* Y3Sc2Sb3 (space group P63/mcm), Lu substituting for Y, 1 in 12: HSE06 average DOS within approximately ±0.4 eV of the Fermi level 0.604 states/eV per atom
* TiAu₄ (space group C2/m, No. 12): BEEF-vdW average DOS within approximately ±0.4 eV of the Fermi level 0.768 states/eV per atom
* Nb₃Ir₄Zn (space group P4/mmm, No. 123), substitutional In on the Zn site (In_{Zn}), 1 of 4 replaced: PBEsol average DOS within approximately ±0.4 eV of the Fermi level 0.762 states/eV per atom
* Pd6Cu5Ge (space group Immm), neutral Cu vacancy (next to 8 Pd), 24-atom cell: r²SCAN average DOS within approximately ±0.4 eV of the Fermi level 0.278 states/eV per atom
* NiTeS₂ (space group R-3m, No. 166), neutral S monovacancy (V_{S}), supercell of 28 atoms: r2SCAN+SOC average DOS within approximately ±0.4 eV of the Fermi level 0.547 states/eV per atom
* AuAgBiSe₃ (space group P2₁/m, No. 11): PBEsol average DOS within approximately ±0.4 eV of the Fermi level 0.393 states/eV per atom, polycrystalline shear modulus in the Voigt-Reuss-Hill approximation 9.04 GPa, Young's modulus E in the Hill approximation 25.08 GPa, polycrystalline Poisson's ratio ν (Hill average) 0.387, longitudinal sound speed in the polycrystalline material 2.375 km s⁻¹, polycrystalline transverse sound velocity 1.019 km s⁻¹
* Nb₃B₄ (space group C2/m, No. 12), substitutional Ag on the Nb site (Ag_{Nb}) (12-fold site), 1 of 15 replaced: HSE12s average DOS within approximately ±0.4 eV of the Fermi level 0.195 states/eV per atom
* BaAgIn₆ (space group P4/mmm, No. 123), neutral Ba-on-In antisite (Ba_{In}) (next to 2 Ag and 3 In), supercell of 32 atoms: HSE06 average DOS within approximately ±0.4 eV of the Fermi level 0.304 states/eV per atom
* Ag₂SbTe₂Se (space group Cmc2₁, No. 36): r2SCAN+rVV10 average DOS within approximately ±0.4 eV of the Fermi level 0.642 states/eV per atom
* Ge6Si5C3 (space group Cm): rev-vdW-DF2 average DOS within approximately ±0.4 eV of the Fermi level 0.062 states/eV per atom
* Ta2Al (space group I41/amd), Ti substituting for Ta (next to 6 Al and 6 Ta), 1 in 16: TM average DOS within approximately ±0.4 eV of the Fermi level 0.542 states/eV per atom
* MgPt₆Bi (space group P4/mmm, No. 123), neutral native Mg interstitial (Mgᵢ), supercell of 32 atoms: HSE06 average DOS within approximately ±0.4 eV of the Fermi level 0.340 states/eV per atom
* D022 VAl3 (space group I4/mmm), W substituting for Al (site 2 of 2), 6.67% W: rMS-RPBEl average DOS within approximately ±0.4 eV of the Fermi level 0.467 states/eV per atom
* MgLa2Au3Ga4 (space group P-4m2): BEEF-vdW average DOS within approximately ±0.4 eV of the Fermi level 0.541 states/eV per atom
* Ca₃N (space group P6₃/mcm, No. 193), neutral N monovacancy (V_{N}), supercell of 24 atoms: HSEsol average DOS within approximately ±0.4 eV of the Fermi level 0.482 states/eV per atom
* Ti₄InC₂P (space group P-6m2, No. 187), substitutional Mg on the Ti site (Mg_{Ti}) (site 2 of 2), 1 of 16 replaced: HISS average DOS within approximately ±0.4 eV of the Fermi level 0.333 states/eV per atom